La₆Pt₄CuAuIn₆ [P-62m] by WC (remark: doubtful: it includes the strain energy of another functional's geometry) -> formation energy per atom -0.84 eV/atom
CaZnIn [P-62m] by r2SCAN -> formation energy per atom -0.34 eV/atom
HfMnIrRh [F-43m] by LDA (remark: doubtful: it includes the strain energy of another functional's geometry) -> formation energy per atom -0.53 eV/atom
Co₃Pt₄Ni [I4/mmm] by r2SCAN -> formation energy per atom -0.15 eV/atom
Zn2GeSi2O8 [C2/m] by MACE-MPA-0 (machine-learned potential) -> formation energy per atom -2.12 eV/atom
Zr2AsN [P4/mmm] by r2SCAN -> formation energy per atom -1.03 eV/atom
Ca₂MoAgO₆ [C2/m] by rMS-RPBEl (remark: doubtful: it includes the strain energy of another functional's geometry) -> formation energy per atom -1.86 eV/atom
In₂ZrSe₃ [P2₁/m], 2D slab, 1L nanosheet by r2SCAN+rVV10+SOC (remark: doubtful: it includes the strain energy of another functional's geometry) -> formation energy per atom -0.89 eV/atom